bare Ir(111) facet, reaction Ru(EtCp)2 → C14H17Ru* + H* (dissociative adsorption), slab model with a 1.02 nm² lateral cell by r2SCAN+rVV10 (remark: this method missed its lab check on barriers; a lower path may exist; other bonds change too; the product has a lower form) => activation energy of the reverse reaction 0.65 eV
diamond cubic elemental silicon (Fd-3m, #227), Se_Si-N_Si complex, overall spin moment 0 μB when the defect charge is +1, 1 μB when it is 0 by r2SCAN (remark: depends on the cell's size) => configuration-coordinate difference ΔQ between the q = +1 and q = 0 equilibrium geometries 0.47 amu^½ Å, maximum atomic displacement between charge states +1 and 0 0.02 Å